Computed values

[GAM] GaVO4 (I-4), at 2 GPa: calculated E_g (direct) = 3.114 eV
[PBEsol0] Sn2SSe3 (C2, monoclinic): calculated E_g (direct) = 2.979 eV
[AM05] ZnHfN2 (I-42d): calculated E_g (direct) = 2.620 eV
[r²SCANh] Sn2Ge3SiN8 (R3m, rhombohedral), uniaxial strain ε = -0.75% along [0001]: calculated E_g (direct) = 2.824 eV
[HSE06] PtZnF4 (I-4), on the lattice of PdZnF4: calculated E_g (direct) = 4.214 eV
[PBE0] CsKScInCl6 (R3, rhombohedral): calculated E_g (direct) = 4.627 eV
[B1WC] BeC2 (beryllium acetylide) (P42/mnm, tetragonal): calculated E_g (direct) = 3.018 eV
[r²SCAN] Ba2HfS2Se2 (I4/mmm), +2.4% biaxial strain in the (001) plane: calculated E_g (direct) = 1.107 eV
[r²SCAN] Ga2AlN2P (Imm2, orthorhombic), under biaxial strain of +2.4% in the (001) plane: calculated E_g (direct) = 0.821 eV
[HSE06] KCd2InSe4 (I-42m, tetragonal), under biaxial strain of +3% in the (001) plane (remark: doubtful: it relaxed to a cell whose proportions differ from the given one's by over 8%): calculated E_g (direct) = 1.472 eV, strain energy = 3.436 meV per atom, average in-plane normal stress (+ tensile, − compressive) = 0.573 GPa
[PBEsol+D3(BJ)] LiAgGa2Te4 (I-4, tetragonal), uniaxial strain ε = +2.4% along [110]: calculated E_g (direct) = 0.972 eV
[WC] CsRbH2Cl4 (I422, tetragonal): calculated E_g (direct) = 5.574 eV
[HSEsol] Ba2AlAsO6 (Fm-3m, cubic): calculated E_g (direct) = 2.672 eV
[DSH] InAlN2 (R-3m, rhombohedral), under biaxial strain of +1.6% in the (11-20) plane, other dimensions fixed: calculated E_g (direct) = 3.143 eV [observed: Al0.5In0.5N (alloy, wurtzite, P63mc): optical gap = 2.56 eV (film, sputtered on sapphire, degenerate n-type 10^20-10^21 cm-3, Burstein-Moss shifted)]
[r²SCAN] SrCu2SiSe4 (I-42m, tetragonal): calculated E_g (direct) = 1.195 eV
[DD-r²SCANH] Mg6CdO7 (R-3m, rhombohedral): calculated E_g (direct) = 5.483 eV